First-principles data

B3LYP-D4/C-PCM predicts that the first intermediate in the aqueous oxidation of the Ge-Si bond of Ge(SiH3)(OH)2-SiH3 (a cluster model of SiGe) by H2O2 with HF (3 further explicit waters, etchant at 1 mol/L, its parts already together, multistep oxidation; at this point: adduct) has a Ge–Si distance to the leaving group of 2.390 Å, a new-bond length d(Ge–F) of 2.268 Å and an angle of the new bond relative to the bond to the leaving group of 78 degrees. ωB97X-D3(BJ) predicts that the gas-phase addition reaction Ir[MeC(NMe)2](CO)2 + SiH4 → IrH[MeC(NMe)2](SiH3)(CO)2 (Me-amd: N,N'-dimethylacetamidinate) has a charge on the iridium centre in the product by Hirshfeld partitioning of 0.11 e. RPBE//rev-vdW-DF2 gives cyclo[CH2CH2CH2CHCH]_ads → cyclo[CH2CH2CHCHCH]_ads + H_ads at the Al/Ir-terminated IrAl(110) surface (remark: not checked against measurements) a reaction energy with each species adsorbed separately of 0.01 eV. r2SCAN+rVV10 gives pseudomorphic Ag on Pt(111) (3 monolayers) (remark: the slab's magnetism may be an artefact) a workfunction of 4.65 eV, a shortest distance between the first layer and substrate Pt atoms of 2.85 Å, a Bader charge q per atom, first atomic layer of 0.11 e, a magnitude of the topmost atomic layer's Hirshfeld magnetic moment per atom (spin only) of 0.00 μ_B and a top-layer d-band center, ε_d − E_F of -4.48 eV.